First-principles data

r2SCAN meta-GGA predicts that a substitutional Ti impurity at the Al site (Ti_Al) in zinc-blende aluminium arsenide (F-43m) (charge state +1) (remark: such values missed their lab check, which had only other elements; one k-point can split like atoms by about 0.3 eV) has an initial-state E_B(defective) − E_B(pristine) for Al 2p, averaged over 10 atoms 4.0 Å from the defect center of 0.37 eV and an Al 2p initial-state CLS (binding-energy scale, perfect-crystal reference) of one atom at a distance of 4.1 Å from the defect centre of 0.37 eV.

r2SCAN meta-GGA gives the Hf–Ca complex (Hf_Al–Ca_Al) in alpha-aluminum(III) oxide (R-3c) (charge state 0) (remark: such values missed their lab check, which had only other elements) an initial-state E_B(defective) − E_B(pristine) for Al 2p, averaged over 2 atoms 2.9 Å from the defect center of -0.10 eV and an initial-state E_B(defective) − E_B(pristine) for Al 2p, averaged over 3 atoms 3.0 Å from the defect center of 0.08 eV.

r2SCAN meta-GGA predicts that the H–F complex (H_i–F_O) in rhombohedral lanthanum aluminium oxide (charge state 0) (remark: such values missed their lab check, which had only other elements) has an Al 2p initial-state CLS (binding-energy scale, perfect-crystal reference) of one atom at a distance of 1.9 Å from the defect centre of 0.15 eV, an Al 2p initial-state CLS (binding-energy scale, perfect-crystal reference) of one atom at a distance of 2.2 Å from the defect centre of 0.14 eV, a La 3d initial-state CLS (binding-energy scale, perfect-crystal reference) of one atom at a distance of 2.5 Å from the defect centre of -0.29 eV, a La 3d initial-state CLS (binding-energy scale, perfect-crystal reference) of one atom at a distance of 2.6 Å from the defect centre of -0.35 eV, a La 3d binding energy shift from the defect-free crystal in the initial-state approximation, for one atom 3.0 Å from the defect centre (lower value of 2 site types at this distance) of -0.12 eV and a La 3d BE(defective) − BE(pristine), initial state only, single atom, higher-valued of 2 kinds of site at 3.0 Å from the defect centre of 0.01 eV.

r2SCAN meta-GGA predicts that the S–B complex (S_N–B_Al) in 2H-aluminium nitride (charge state -1) (remark: such values missed their lab check, which had only other elements) has an Al 2p initial-state CLS (binding-energy scale, perfect-crystal reference) of one atom at a distance of 5.8 Å from the defect centre of -0.66 eV.